| Formula | Space group | Functional | Magnetic moment [Bohr magnetons per atom] |
|---|---|---|---|
| monoclinic magnesium tin fluoride (MgSn2F6) | P2_1/c | r2SCAN | 0.00 |
| tetragonal lithium manganese iridium silicide (LiMn2Ir4Si2) | I4/mmm | r2SCAN | 0.00 |
| RbFe2Cl6 | P3m1 | r²SCAN+U | 0.00 |
| monoclinic CaS2O6 | P2_1/c | r2SCAN | 0.00 |
| rhombohedral indium rhodium iodide (InRhI6) | R-3 | r²SCAN+rVV10 | 0.00 |
| hexagonal Ti5CuIn3 intermetallic | P6_3/mcm | PBE | 0.14 |
| monoclinic cesium potassium fluoride (CsK3F4) | C2/m | HSE06 | 0.00 |
| orthorhombic EuPdGaSn intermetallic | Cmc2_1 | r2SCAN | 1.75 |
| hexagonal lutetium yttrium boride (LuYB4) | P6/mmm | r2SCAN | 0.00 |
| tetragonal strontium chromium titanium oxide (Sr2CrTiO6) | P4/mbm | r2SCAN | 0.00 |
| orthorhombic sodium actinium rhenium oxide (NaAcRe2O6) | Pmn2_1 | r2SCAN | 0.00 |
| BaHfF6 | Fm-3m | r2SCAN | 0.00 |